DFT results

melt-quenched amorphous InGaZnO4 (quench rate 270 K/ps), O atom (bonded to 2 Ga and 1 Zn; 2.87 Å from the defect) at an O vacancy holding one H (charge -1; as H on metal; the missing O was bonded to 2 In, 1 Ga and 1 Zn; nearest metals In at 1.9 Å, Ga at 1.9 Å, Zn at 2.0 Å, In at 2.7 Å and Ga at 3.6 Å) by r²SCAN (remark: such values missed their lab check; a learned potential made the glass; it may ionize in a larger cell; metals trap two of the electrons, and in HSE06 such forms are almost never as stable as charge +1) => ¹⁷O NMR quadrupolar coupling parameter C_Q 5.69 MHz, EFG asymmetry parameter η 0.70